DFT results

tetragonal TiMoRu₂ intermetallic in P4/mmm, No. 123; GGA-PBEsol; wavenumber of the lowest-lying optical phonon at the Brillouin zone centre (negative if imaginary) 133.7 cm⁻¹
orthorhombic Al₂PAs in Pmn2₁, No. 31; revPBE+D3(BJ) (remark: doubtful); electron effective mass m* 0.32 m_0
Al4PSbAs2 in I-4, +1.6% biaxial strain in the (110) plane; MACE-MPA-0 (machine-learned potential); V/N 24.4 A^3/atom
monoclinic W₄S₃Se₄Te in Cm, No. 8; r²SCAN+D3(BJ); lattice parameter along the a axis 26.78 Å; cell parameter along the b axis 3.277 Å; cell length c 5.664 Å; D_calc 8.708 g cm⁻³; average nearest-neighbour interatomic distance 2.473 Å; β (conventional cell) 102.0 degrees
trigonal NbMo₇N₈ (niobium molybdenum nitride) in P3m1, No. 156, -3% uniaxial deformation along [0001]; DFT-LDA; density of electronic states g(E) within roughly 0.4 eV on either side of the Fermi level 0.425 states/eV per atom
TiHfS₂Se₂, two-dimensional (2D) nanosheet; GGA-PBEsol; E_form -1.17 eV/atom
tetragonal Hf₂GeSiO₈ in I4̄, No. 82, (001) plane strained biaxially by -0.8%; GGA-PBEsol; avg. in-plane stress (+ = tension) -4.153 GPa
orthorhombic BaSrCoNiO₅ in Pmmm, No. 47, external pressure of 2 GPa; PET-OMat-S (machine-learned potential); V/N 13.2 A^3/atom